| Compound | Space group | System | Theory | Result | observed |
|---|---|---|---|---|---|
| ullmannite-type IrSbSe | - | - | r²SCAN+rVV10 | crystallographic density Dx 10.92 g/cm³; energy relative to the most stable decomposition products -129 meV per atom; cohesive energy per atom 4.92 eV atom⁻¹ | density 11.04 g/cm³ (pyrite type, 298 K, ordered, X-ray density) |
| Bi8K5W44Zr8 | P4/mmm, #123 | - | r²SCAN+rVV10 | crystallographic density Dx 11.91 g/cm³; cohesive energy per atom 6.85 eV atom⁻¹; DOS(EF) 0.38 per eV per atom | - |
| Mg3SiTe | P6_3mc, #186 | - | r²SCAN+rVV10 | G-modulus 19 GPa; Young modulus 47 GPa | - |
| (001) Au3Ti4W8 surface | I4mm, #107 | - | RPBE | DFT-RPBE adsorption energy E_ads of H 0.18 eV | - |
| AlAsGa5Sb5 | P3m1, #156 | - | r²SCAN+rVV10 | E_form -0.23 eV atom⁻¹ | - |
| hexagonal Sb2Te | P-3m1, #164 | - | r²SCAN+D4 | mean surface energy of the equilibrium morphology 0.30 J/m2; fraction of the Wulff shape covered by the predominant {hkl} family 50 %; equilibrium morphology flatness 2.33; crystal elongation from the Wulff construction 1; equilibrium crystal shape (ECS) sphericity Ψ 0.79; E_f of a 5 nm nanoparticle 0.027 eV atom⁻¹ | - |
| CCo6NZn2 | P4/mmm, #123 | - | DFT (r2SCAN) | G-modulus 102 GPa; Young modulus 265 GPa | - |
| ReNiSiP | P63mc | - | DFT (r2SCAN) | E_form -0.34 eV atom⁻¹ | - |
| Ge2I6Zn | Pm, #6 | - | DFT (r2SCAN) | E_form -0.43 eV atom⁻¹ | - |
| yttrium sesquitelluride | C2/m, #12 | - | r²SCAN+D4 | E_form -1.64 eV atom⁻¹ | - |
| SrPt4P6 | P21/c | - | hybrid DFT (HSE06) | computed electronic band gap 0.00 eV | - |
| Zr3Ni | Cmcm | (001) surface, no spin | DFT (r2SCAN) | surface energy σ 1.99 J/m2 | - |